With PET-MAD-S 1.6 (machine-learned potential), we obtain for KYZn₂Sb₂ in Pmm2 (at 3 GPa) a volume of 24.2 Å3/atom.
Calculations on PbLaTi₂O₆ in R32 (in the PbLaFe₂O₆ lattice) with SCAN yield an electronic DOS in a window of about ±0.2 eV centered on the Fermi energy of 0.257 states/eV per atom.
With PBEsol, we obtain for ordered Cd₀.₅Zn₀.₅Se₀.₂₅S₀.₂₅Te₀.₅ in P3m1 an electron effective mass of 0.09 m_e.
Calculations on Rh4CoAl3 in P3m1 with PBEsol yield a magnetic moment per atom of 0.12 μ_B/atom.
Calculations on ordered MgS₀.₆₂₅Se₀.₃₇₅ in P3m1 with PET-OMat-S (machine-learned potential) yield a volume of 24.5 Å3/atom.
Calculations on La₂GaScO₆ in P4/mmm (at 10 GPa) with LDA yield a relative volume variation of -4.498 %.
Calculations on ordered Co₂In₁.₅Al₃.₅ in P6₃/mmc with PBE yield a highest spin moment of any atom of 0.000 μB.
Calculations on CsSrCl₃ in Cmcm ((100) biaxial strain, ε = +0.75%) with PBEsol yield a distance from chlorine to the furthest atom in its first coordination sphere of 2.891 angstrom and a lattice strain Δd/d0 of the (100) planes of -0.466 %.